First-principles data

* Li<sub>5</sub>In<sub>4</sub> (space group No. 164): r2SCAN meta-GGA total magnetic moment per atom 0.00 Bohr magnetons per atom